| Formula | Space group | System | Theory | Remark | Result |
|---|---|---|---|---|---|
| amorphous phase of In-Ga-Zn-O with 1:4:1 cation stoichiometry | - | O atom (bonded to 1 In and 2 Ga; 3.83 Å from the defect) at interstitial H (charge -1; as H on metal; nearest metals In at 1.7 Å, Ga at 2.6 Å, In at 2.7 Å, Ga at 2.8 Å and Zn at 2.8 Å) | LAK on r2SCAN geometries | such values missed their lab check; a learned potential made the glass; usually not the lowest form at this charge | ¹⁷O C_Q 6.32 MHz |
| regular Si-Ge bond near the interface of SiO2 on Ge(001) | - | 0.2 Å into the amorphous SiO2 from interface 2, total charge 0, reaction: Si-Ge + H2O → Si-OH + H-Ge | r²SCAN | one path at one site in one model; only H's modes are counted, with one too many at the saddle; not checked against measurements | vibrational zero-point term in the forward activation barrier for ¹H -0.098 eV; zero-point energy contribution to the forward reaction barrier for deuterium -0.069 eV; zero-point energy correction to the reverse barrier for hydrogen -0.007 eV; zero-point energy correction to the reverse barrier for deuterium -0.005 eV; change in reaction energy due to zero-point energy, for hydrogen -0.091 eV; zero-point vibrational energy (ZPVE) correction to the energy of reaction, deuterium case -0.064 eV |
| uncoated ZrN(100) substrate | - | ordered monolayer of the thiol C8H18S (R-SH → RS* + ½ H2, R = octyl), molecules packed at 3.18 per nm², 1 to a cell | optB88-vdW on rev-vdW-DF2 geometries | not checked against measurements; noisy by about 0.05 eV | work function of the unfunctionalized surface 2.70 eV |
| bare amorphous Al2O3 | - | etch step CH3F(g) → CH3 (on 1 O) + F (on 1 Al), with the surface's O-Al and O-Al formed, and O-Al parted (CH3F breaking its C-F bond), 1.11 nm² cell | transition-state theory on RPBE//r2SCAN+rVV10 | not checked against measurements; one patch of a glass that a learned potential made | log10 reaction rate (s⁻¹ per free site, from gas, 1 Torr, 250 °C) -4.8; log10 reaction rate (s⁻¹ per free site, from gas, 1 Torr, 600 °C) -1.8; log10 k (k in s⁻¹, reaction from the adsorbed state, 25 °C) -4.7; log10 k (k in s⁻¹, reaction from the adsorbed state, 250 °C) 2.6; log10 k (k in s⁻¹, reaction from the adsorbed state, 600 °C) 6.6 |
| wurtzite AlN | P63mc | Ir on Al's site, charge -1, spin 3/2, about C3v symmetry, nucleus: Al with 4 N at 1.85 to 1.90 Å, 3.2 Å from the atom with the most spin, mean of 3 alike | r2SCAN on HSE06 geometries | - | ²⁷Al quadrupolar coupling constant -2.80 MHz; net spin within the atom's Voronoi cell 0.011 electrons |
| rhombohedral ZnInGaO4 | R3m | As_i center, orientationally averaged, ordered configuration, +3 charge state, without scattering by free carriers | r2SCAN + T-matrix and Boltzmann transport | this method missed its lab check on dopants that give free carriers; the defect's scattering is probably a little low; rough, as it's largely extrapolated to long waves; the real, disordered material conducts heat much less well; rough, as an atom is too loosely held to be harmonic | κL at 300 K with 1 × 10²¹ defects/cm³ 4.13 W/m-K |
| elementary step CCC* → C2* + C* on CoSi2(110) with mixed Co/Si termination | - | - | rev-vdW-DF2 | this method missed its lab check | forward barrier Ea,fwd, referenced to the adsorbed reactant 1.83 eV |
| F on O's site in amorphous In-Zn oxide (In:Zn = 2:1) | - | mean over sites | DD-PBE0 + transition-state theory with r2SCAN prefactors | a learned potential made the glass; not checked against measurements; a lower hop is often missed; one hop doesn't show how mobile it is | log10(rate/s⁻¹) of the lowest-barrier F hop to a new site, q = +1, T = 100 °C -3.8; log10(rate/s⁻¹) of the lowest-barrier F hop to a new site, q = +1, T = 250 °C 1.2; log10(rate/s⁻¹) of the lowest-barrier F hop to a new site, q = +1, T = 400 °C 3.9 |
| slab model of the orthorhombic Pca21 HfO2 (001) surface (free-standing, 4 cation layers) | - | [001] polar axis, 1×2 in-plane supercell, 1 extra O²⁻ on the positive surface and 1 missing from the negative surface per 52 Å² | one-shot HSE06 on r2SCAN+rVV10 orbitals and geometries | this method missed its lab check; it may have no barrier to the lower form; only metastable; the k-mesh can miss a band edge | ionisation energy from the bulk band edge (polarisation's positive face) 8.05 eV; bulk-referenced IP on the negative side of the polarization 8.93 eV |
| F–Si(100)(2×1) with one Si–F bond per dimer atom | - | Cl atom (bonded to Si of the surface) of reacted ClF3 (split into Cl (on Si) and 3 × F (on Si)), adsorbed at a surface density of 0.85 × 10¹⁴ per cm² | r2SCAN on r2SCAN+rVV10 geometries | other products may be lower | Cl Bader charge (ground state) -0.70 e; Q_Bader of Cl (final state, incl. core-hole charge) 0.05 e; number of electrons gained by the adsorbate on core-hole formation from Bader analysis, which overestimates the charge transfer 0.24 |
| Ti2N | P42/mnm | I migration by the interstitial mechanism, in the fastest direction, along [001] | r2SCAN + harmonic transition-state theory | not checked against measurements; the lowest interstitial has a host atom off its site, which may take a high barrier to reach; in the undisturbed crystal it would dissolve less, bind to vacancies more strongly and perhaps move faster; the small cell strains the interstitial, raising its energy; the small cell strains the saddle, raising its energy; one saddle of the network is mostly a move of host atoms, with an assumed prefactor; most of the impurity would be trapped at vacancies, so a measured diffusivity would be lower; reaching this path from the most stable site may cost more | log10 diffusivity (m²/s, T = 100 °C) -14.8; log10 diffusivity (m²/s, T = 400 °C) -11.6; log10 diffusivity (m²/s, T = 800 °C) -10.2; diffusion activation energy Q (from the slope of the Arrhenius plot at 400 °C) 0.53 eV; log10 of the diffusion pre-exponential factor D0 (m²/s) at 400 °C -7.7 |
| rhombohedral perovskite LaAlO3 | - | Ag_i center, each chemical potential set to the energy per atom of the pure element | r2SCAN with HSE06 band edges | a lower state may be missing; not checked against measurements | ΔHf (EF = E_VBM + Eg/2) 8.11 eV; lowest-formation-energy charge state at midgap 1 e |
| bare ruthenium (0001) substrate | - | band of the antisymmetric stretch of H bonded to Ru and Si (mixed with the symmetric stretch of H bonded to Ru and Si; 2 modes per cell) at the reacting site after the step SiH3(NiPr2) → SiH3* + NiPr2*, simulation cell of 1.0 nm² | rev-vdW-DF2 | not checked against measurements; the product may have lower forms | out-of-plane IR intensity per cell 0.0 km/mol |
| amorphous In-Zn mixed oxide with a molar In-to-Zn ratio of 1:3 | - | Zn atom (bonded to 4 O; 3.91 Å from the defect) at interstitial H (charge -1; as H on metal; nearest metals Zn at 1.6 Å, Zn at 1.7 Å, Zn at 2.0 Å, Zn at 2.6 Å and Zn at 3.4 Å) | LAK on r2SCAN geometries | such values missed their lab check; a learned potential made the glass; usually not the lowest form at this charge | ⁶⁷Zn C_Q 15.1 MHz |
| orthorhombic MoN | Pnma | S_i center, other low-energy position, S in place of a host N pushed off-site, S neighbors Mo ×6 and N ×7, S offset 0.08 Å from the nearest regular N lattice site | r²SCAN | - | minimum S-Mo distance 2.33 Å; minimum S-N distance 2.81 Å |
| antipolar orthorhombic (Pbca) HfO2 with Gd on 6.25% of the cation sites and compensating vacancies on 1.56% of the O sites | - | clamped to the polar phase's (111) plane at +3% biaxial strain, in its own lowest orientation, one quasi-random Hf30Gd2O63 cell | PBEsol | not checked against measurements | smallest of the three pseudocubic lattice parameters 5.117 Å; pseudocubic lattice parameter bpc, with apc ≤ bpc ≤ cpc 5.128 Å; largest of the three pseudocubic cell lengths 5.283 Å |
| Si0.5Ge0.5(100)-(2×1) with its dimer atoms each bearing one Cl | - | etch step (*Si)2SiCl2 + Cl(g) → (*Si)SiCl3 + *Si• (Cl• breaking the Si-Si back bond; once the site has reacted with 1 Cl2), site Si initially bonded to Cl (2.04 Å), Cl (2.06 Å), Si (2.33 Å) and Si (2.34 Å), 1.22 nm² cell | HSE06-D3(BJ)//r2SCAN+rVV10 with a CCSD(T) cluster correction | not checked against measurements; includes the strain of a crowded layer; one random arrangement of the alloy; the path was followed in a higher electronic state; without the halogen atom's spin-orbit coupling | reaction energy with the separated reactants as the zero of energy -2.09 eV |
| cubic BN | F-43m | nearest-neighbor Mg_B–Mg_B pair, charge 0, spin 1, about C2v symmetry, nucleus: Mg with 4 N at 1.81 to 1.86 Å, part of the defect, 1.86 Å from the atom with the most spin, mean of 2 alike | HSE06 | probably depends on the cell's size; the isotropic part lacks core polarization | ²⁵Mg isotropic hyperfine coupling constant 5.35 MHz; axial component b of the ²⁵Mg hyperfine tensor (A∥ = A_iso + 2b) -0.70 MHz |
| amorphous Ga-Zn mixed oxide with a molar Ga-to-Zn ratio of 1:1 | - | O atom (neighbours Ga at 1.81 Å (which has 4 O), Zn at 1.91 Å (4 O), Zn at 1.96 Å (4 O); 2.28 Å from the defect) at an O vacancy (charge +2; the missing O was bonded to 2 Ga and 1 Zn; nearest metals Ga at 2.0 Å, Ga at 2.1 Å, Zn at 2.1 Å, Ga at 2.2 Å and Ga at 3.2 Å) | LAK on r2SCAN geometries | such values missed their lab check; a learned potential made the glass; includes a lasting rearrangement of the glass; the sign means little, as η is near 1 | ¹⁷O C_Q 4.41 MHz; ηQ 0.97 |
| hydroxyl-terminated bixbyite Y2O3(111) with 3.1 bridging OH groups per square nanometer | - | surface O atom (bonded to 3 Y, and to In of the adsorbate; 0.2 Å below the adsorbate-free surface's top heavy atom; one of 2 alike) beside the adsorbed product of the step O-H* + InMe3 → O-InMe2* + CH4, adsorbed at a surface density of 0.52 × 10¹⁴ per cm² | r2SCAN+rVV10 | the product may have lower forms | smallest bond length d(O–Y) 2.30 Å; maximum bond distance r_max(O–Y) 2.56 Å; substrate–adsorbate bond distance d(O–In) 2.21 Å |
| the reaction AlHF* → AlF* + H* on Pt(111) | - | - | RPBE//rev-vdW-DF2 | the saddle is mainly another motion than the bond's breaking | forward barrier Ea,fwd, referenced to the adsorbed reactant 0.05 eV |
| a single Cl adatom on bare WC(0001), ending in W | - | - | r2SCAN+rVV10 | - | shortest adatom–W bond length at the saddle point of the hop with the lowest activation energy 2.50 Å; zTS − z_top(clean) for the lowest-barrier hop 2.02 Å; Bader partial charge at the lowest-barrier hop's transition state -0.63 e; magnitude of the adatom's Hirshfeld magnetic moment (spin only) at the easiest hop's transition state 0.00 μB |
| amorphous In-Ga-Zn oxide (In:Ga:Zn = 1:1:4) | - | O atom (neighbours Ga at 1.83 Å (which has 4 O), Zn at 1.99 Å (4 O), In at 2.08 Å (3 O); 3.24 Å from the defect) at an O vacancy holding one H (charge 0; as H on metal; the missing O was bonded to 1 Ga and 2 Zn; nearest metals Ga at 1.9 Å, Zn at 2.0 Å, Zn at 2.3 Å, In at 2.8 Å and Zn at 3.5 Å) | LAK on r2SCAN geometries | a learned potential made the glass; it may ionize in a larger cell; this form is never the stable one in HSE06 | s contribution to the local spin moment in the PAW sphere 0.008 electrons; p-orbital spin population in the atom's PAW sphere 0.064 electrons |
| one carbon atom introduced into the amorphous Ta4N structure | - | averaged over structural models, ZPE neglected | RPBE on rescaled r2SCAN geometries | not checked against measurements; a cell of the glass isn't fully settled; a most stable site has a host atom moved to another place, and a lower one may have been missed; the glass itself settled at a site, which makes this unsure; a learned potential made the glass | lowest-energy-site solution energy per atom vs. diamond -1.52 eV |